Computed values

* PtHfIrO6 (Pca21): DFT-r2SCAN maximum local magnetic moment 0.23 μB, saturation magnetization 0.00 T, min(E$_{non}$-FM) − E$_{FM}$ -18 meV per magnetic atom
* Hf2TiO5 (P-1): r2SCAN+U maximum local magnetic moment 1.29 μB, saturation magnetization 0.00 T, min(E$_{non}$-FM) − E$_{FM}$ -78 meV per magnetic atom
* BaFe4O7 (P63/m): DFT-r2SCAN maximum local magnetic moment 3.80 μB, saturation magnetization 0.00 T, min(E$_{non}$-FM) − E$_{FM}$ -411.3 meV per magnetic atom
* monoclinic CaO$_5$Ru (P2$_1$/c): DFT-r2SCAN maximum local magnetic moment 0.64 μB, saturation magnetization 0.00 T, min(E$_{non}$-FM) − E$_{FM}$ -38 meV per magnetic atom
* cubic Ba$_2$BiFeO$_6$ (Fm$\bar{3}$m): r2SCAN+U maximum local magnetic moment 3.93 μB, saturation magnetization 0.00 T, min(E$_{non}$-FM) − E$_{FM}$ -126.8 meV per magnetic atom
* Cr2ZnN (P63/mmc): DFT-r2SCAN maximum local magnetic moment 2.21 μB, saturation magnetization 0.00 T, absolute DOS spin polarization at E$_F$ 0.00 %, min(E$_{non}$-FM) − E$_{FM}$ -240 meV per magnetic atom
* trigonal Fe$_8$Nb$_3$Zr (P3m1): DFT-PBEsol (remark: the magnetic order is undecided) maximum local magnetic moment 1.30 μB, saturation magnetization 0.13 T, absolute DOS spin polarization at E$_F$ 5 %
* NiCo2SnO6 (Pc): r2SCAN+U+rVV10 maximum local magnetic moment 1.64 μB, saturation magnetization 0.25 T, min(E$_{non}$-FM) − E$_{FM}$ 19 meV per magnetic atom
* triclinic Gd$_2$Mg$_2$O$_5$ (P$\bar{1}$): DFT-r2SCAN maximum local magnetic moment 6.84 μB, saturation magnetization 0.00 T, min(E$_{non}$-FM) − E$_{FM}$ -4.9 meV per magnetic atom
* monoclinic IrLuO$_4$ (P2$_1$/c): DFT-HSE06 maximum local magnetic moment 0.80 μB, saturation magnetization 0.00 T, min(E$_{non}$-FM) − E$_{FM}$ -31 meV per magnetic atom
* BaMgFe4O8 (P-31m): DFT-HSE06 maximum local magnetic moment 3.70 μB, saturation magnetization 0.00 T, min(E$_{non}$-FM) − E$_{FM}$ -308 meV per magnetic atom
* orthorhombic HfMnSc$_2$Se$_6$ (Fdd2): r2SCAN+rVV10 maximum local magnetic moment 4.37 μB, saturation magnetization 0.00 T, min(E$_{non}$-FM) − E$_{FM}$ -4.7 meV per magnetic atom